formula & symmetry & functional & result \\
\hline
Lu2Zr2O7 & C2/m & r2SCAN & mean Bader basin volume (Lu) 12.9 Å³; mean Bader basin volume (Zr) 11.6 Å³; mean Bader basin volume (O) 17.8 Å³ \\
Hf8In & I4/mmm & r2SCAN & mean Bader basin volume (Hf) 21.4 Å³; mean Bader basin volume (In) 27.8 Å³ \\
Mg3In11 & Immm & r2SCAN & mean Bader basin volume (Mg) 9.9 Å³; mean Bader basin volume (In) 30.2 Å³ \\
Zn2VO(PO4)2 & I4cm & r²SCAN+U & mean Bader basin volume (Zn) 10.1 Å³; mean Bader basin volume (V) 8.0 Å³; mean Bader basin volume (P) 2.8 Å³; mean Bader basin volume (O) 16.1 Å³ \\
Sc6NiP2 & P-62m & r2SCAN & mean Bader basin volume (Sc) 13.2 Å³; mean Bader basin volume (Ni) 31.4 Å³; mean Bader basin volume (P) 29.6 Å³ \\
Cs2Hg2NiBr8 & P-1 & r²SCAN+U+rVV10 & mean Bader basin volume (Cs) 36.0 Å³; mean Bader basin volume (Hg) 24.9 Å³; mean Bader basin volume (Ni) 13.9 Å³; mean Bader basin volume (Br) 37.1 Å³ \\
Ba3Al2Sn2 & Immm & r2SCAN & mean Bader basin volume (Ba) 32.5 Å³; mean Bader basin volume (Al) 25.7 Å³; mean Bader basin volume (Sn) 51.9 Å³ \\
SrRhCu2Ga4 & R-3m & r2SCAN & mean Bader basin volume (Sr) 20.6 Å³; mean Bader basin volume (Rh) 17.1 Å³; mean Bader basin volume (Cu) 15.3 Å³; mean Bader basin volume (Ga) 18.4 Å³ \\
LaMg6Cu6 & Immm & r2SCAN & mean Bader basin volume (La) 24.7 Å³; mean Bader basin volume (Mg) 7.7 Å³; mean Bader basin volume (Cu) 25.0 Å³ \\
FeCoRh2 & P4/mmm & r2SCAN & mean Bader basin volume (Fe) 10.2 Å³; mean Bader basin volume (Co) 10.5 Å³; mean Bader basin volume (Rh) 16.0 Å³ \\
ZrCuIn & Cmcm & r2SCAN & mean Bader basin volume (Zr) 16.5 Å³; mean Bader basin volume (Cu) 16.1 Å³; mean Bader basin volume (In) 22.1 Å³ \\
MgPd6Al8 & R-3 & r2SCAN & mean Bader basin volume (Mg) 5.5 Å³; mean Bader basin volume (Pd) 28.1 Å³; mean Bader basin volume (Al) 8.5 Å³ \\
Ac2OsO6 & P21/c & r2SCAN & mean Bader basin volume (Ac) 21.6 Å³; mean Bader basin volume (Os) 9.9 Å³; mean Bader basin volume (O) 15.0 Å³ \\
C26H30N2NiO4P2S4 & P-1 & r²SCAN+rVV10 & mean Bader basin volume (S) 30.4 Å³ \\
Ce2Sm2C2I2Br3 & C2/m & r²SCAN+rVV10 & mean Bader basin volume (Ce) 21.7 Å³; mean Bader basin volume (Sm) 19.6 Å³; mean Bader basin volume (C) 15.3 Å³; mean Bader basin volume (I) 43.5 Å³; mean Bader basin volume (Br) 37.0 Å³ \\
Ba3In4Sn2 & C2/m & r2SCAN & mean Bader basin volume (Ba) 31.1 Å³; mean Bader basin volume (In) 35.2 Å³; mean Bader basin volume (Sn) 42.5 Å³ \\
BiSc2WO8 & Cmmm & r2SCAN & mean Bader basin volume (Bi) 15.1 Å³; mean Bader basin volume (Sc) 8.5 Å³; mean Bader basin volume (W) 8.7 Å³; mean Bader basin volume (O) 13.7 Å³ \\
Zr2NiGeSi & C2/m & r2SCAN & mean Bader basin volume (Zr) 14.9 Å³; mean Bader basin volume (Ni) 14.4 Å³; mean Bader basin volume (Ge) 21.5 Å³; mean Bader basin volume (Si) 16.3 Å³ \\
LaAgZn3 & Cmcm & r2SCAN & mean Bader basin volume (La) 23.6 Å³; mean Bader basin volume (Ag) 23.0 Å³; mean Bader basin volume (Zn) 18.1 Å³ \\
CsNbS4 & C2/c & r²SCAN+rVV10 & mean Bader basin volume (Cs) 38.3 Å³; mean Bader basin volume (Nb) 12.7 Å³; mean Bader basin volume (S) 31.6 Å³ \\
Sr3Mg7Zn4 & C2/m & r2SCAN & mean Bader basin volume (Sr) 21.8 Å³; mean Bader basin volume (Mg) 14.5 Å³; mean Bader basin volume (Zn) 46.4 Å³ \\
CrRh2Pt & I-4m2 & r2SCAN & mean Bader basin volume (Cr) 9.6 Å³; mean Bader basin volume (Rh) 14.7 Å³; mean Bader basin volume (Pt) 17.1 Å³ \\
ordered ScAs0.25P0.75 & Cmmm & r2SCAN & mean Bader basin volume (Sc) 10.7 Å³; mean Bader basin volume (As) 28.6 Å³; mean Bader basin volume (P) 27.5 Å³ \\
Zn3V2Si4O14 & C2/c & r²SCAN+U & mean Bader basin volume (Zn) 11.0 Å³; mean Bader basin volume (V) 8.1 Å³; mean Bader basin volume (Si) 2.7 Å³; mean Bader basin volume (O) 14.1 Å³ \\
Cs2TiCl6 & Fm-3m & r²SCAN+rVV10 & mean Bader basin volume (Cs) 34.9 Å³; mean Bader basin volume (Ti) 8.2 Å³; mean Bader basin volume (Cl) 30.3 Å³ \\
CuAuSi2 & P2/m & r2SCAN & mean Bader basin volume (Cu) 13.5 Å³; mean Bader basin volume (Au) 24.1 Å³; mean Bader basin volume (Si) 15.6 Å³ \\
SrCuSbTe3 & P21/m & r²SCAN+rVV10 & mean Bader basin volume (Sr) 20.5 Å³; mean Bader basin volume (Cu) 15.4 Å³; mean Bader basin volume (Sb) 24.1 Å³; mean Bader basin volume (Te) 40.9 Å³ \\
TiPd2Cu & I4/mmm & r2SCAN & mean Bader basin volume (Ti) 9.5 Å³; mean Bader basin volume (Pd) 17.1 Å³; mean Bader basin volume (Cu) 12.5 Å³ \\
Ca2MgZn3In4 & P-4m2 & r2SCAN & mean Bader basin volume (Ca) 15.9 Å³; mean Bader basin volume (Mg) 7.8 Å³; mean Bader basin volume (Zn) 22.7 Å³; mean Bader basin volume (In) 31.3 Å³ \\
LaRhAuSi2 & I-4m2 & r2SCAN & mean Bader basin volume (La) 20.5 Å³; mean Bader basin volume (Rh) 19.3 Å³; mean Bader basin volume (Au) 21.5 Å³; mean Bader basin volume (Si) 15.6 Å³ \\
AgCd2(PO4)2 & P-1 & r2SCAN & mean Bader basin volume (Ag) 17.7 Å³; mean Bader basin volume (Cd) 15.6 Å³; mean Bader basin volume (P) 2.8 Å³; mean Bader basin volume (O) 14.8 Å³ \\
Sc5Co2Rh & I4/mcm & r2SCAN & mean Bader basin volume (Sc) 12.6 Å³; mean Bader basin volume (Co) 23.5 Å³; mean Bader basin volume (Rh) 37.3 Å³ \\